We ran PET-OMat-S (machine-learned potential) on a lead dopant on an indium site (site 1 of 5) in In5GaP4Sb2 (space group Pm) (1 in every 10 substituted) and found that its substitutional energy is 1.10 eV.
When Ti substituting for Sc in SrScSb (space group I4/mmm) (1 in 10) is calculated with DFT (PBEsol) (remark: doubtful: the cells may be in different spin or electronic states, so their differences needn't come from the stated change), the substitutional energy is 0.55 eV.
We ran DFT (PBEsol) on a carbon dopant on a nitrogen site in Ca2PtAuN (space group P4/mmm) (1 in every 8 substituted) and found that its substitutional energy is 1.03 eV.
When a zirconium dopant on a titanium site in NiCr2TiO6 (space group R3) (1 in every 4 substituted) is calculated with r²SCAN+rVV10, the substitutional energy is -0.34 eV.
We ran r²SCAN+D3(BJ)+SOC on an antimony dopant on a tellurium site (site 3 of 8) in HfZr2PtTe8 (space group P3m1) (1 in every 32 substituted) (remark: doubtful: it includes the strain energy of another functional's geometry) and found that its substitutional energy is 1.40 eV.
We ran r²SCAN+rVV10 on Te substituting for Br (site 2 of 2) in CaH2PbO2Br2 (space group Cm) (1 in 8) and found that its substitutional energy is 3.16 eV.
We ran DFT (r2SCAN) on a gold dopant on a palladium site in palladium(IV) fluoride (space group I4_1md) (1 in every 8 substituted) and found that its substitutional energy is 2.10 eV.
We ran r²SCAN+rVV10 on a hafnium dopant on a zinc site in stannite-type Cu2ZnGeTe4 (1 in every 4 substituted) and found that its substitutional energy is 0.45 eV.
When a germanium dopant on an aluminum site (site 2 of 2) in HgAl2S4 (space group I-4) (1 in every 16 substituted) is calculated with DFT (r2SCAN), the substitutional energy is 3.46 eV.
When a hafnium dopant on a titanium site (site 1 of 2) in Ti2VMoC4 (space group R3m) (1 in every 8 substituted) is calculated with hybrid DFT (HSE06) (remark: doubtful: the cells may differ in a second way, such as a distortion that only some of them made, so their differences needn't come from the stated change), the substitutional energy is 0.19 eV.
We ran PET-OMat-S (machine-learned potential) on a cobalt dopant on a palladium site (6-fold site) in Pd2TlSe3 (space group P-3m1) (1 in every 12 substituted) and found that its substitutional energy is 0.27 eV.
We ran PET-MAD-S 1.6 (machine-learned potential) on a gallium dopant on an aluminum site in In6AlN7 (space group R3m) (1 in every 4 substituted) and found that its substitutional energy is 1.60 eV.